[HSEsol] In2Ga4Al6As3P9 in P1 (remark: doubtful: it includes the strain energy of another functional's geometry): ΔH_mix relative to InGa2Al3As6 (P1) and InGa2Al3P6 (P1) = 3.778 meV atom⁻¹